{"formula": "RuSi", "sg": "P63/mmc", "case": "started as NiAs type", "observed": "RuSi (phase not stated): formation enthalpy = -67 kJ/mol (298 K)", "xc": "SCAN", "ΔE_f [eV per atom]": -0.4}
{"formula": "Mo₆Cu₇", "sg": "R3̄m", "xc": "GGA-PBEsol", "ΔE_f [eV per atom]": 0.2}
{"formula": "CoNiGe₄", "sg": "P4/nmm", "xc": "MACE-MPA-0 (machine-learned potential)", "ΔE_f [eV per atom]": -0.2}
{"formula": "beta-Ge3N4", "sg": "P63/m", "observed": "Ge3N4 (phase not stated): formation enthalpy = -15.7 kcal/mol (298 K)", "xc": "r²SCAN", "remark": "doubtful: it includes the strain energy of another functional's geometry", "ΔE_f [eV per atom]": -0.2}
{"formula": "CsNaMnH₆", "sg": "F4̄3m", "xc": "GGA-PBEsol", "ΔE_f [eV per atom]": 0.0}
{"formula": "SrPr₂Ni₂O₇", "sg": "Cmcm", "xc": "PBE+U", "ΔE_f [eV per atom]": -2.5}
{"formula": "MgCuTe2", "sg": "P3m1", "xc": "GGA-PBEsol", "ΔE_f [eV per atom]": -0.3}
{"formula": "Ba2NbPbO6", "sg": "P4/mmm", "xc": "LDA", "remark": "doubtful: it includes the strain energy of another functional's geometry", "ΔE_f [eV per atom]": -2.7}
{"formula": "AgCu₃Au₂Sn₂", "sg": "Amm2", "xc": "GGA-PBEsol", "remark": "doubtful: it includes the strain energy of another functional's geometry", "ΔE_f [eV per atom]": 0.0}
{"formula": "SnCdSeTe", "sg": "P4/nmm", "xc": "LDA", "remark": "doubtful: it includes the strain energy of another functional's geometry", "ΔE_f [eV per atom]": -0.3}
{"formula": "Ti₂TaVSi₄", "sg": "Pmmm", "xc": "PET-OMat-S (machine-learned potential)", "ΔE_f [eV per atom]": -0.4}
{"formula": "HfV4Bi9", "sg": "P4/n", "xc": "GGA-PBE", "ΔE_f [eV per atom]": 0.2}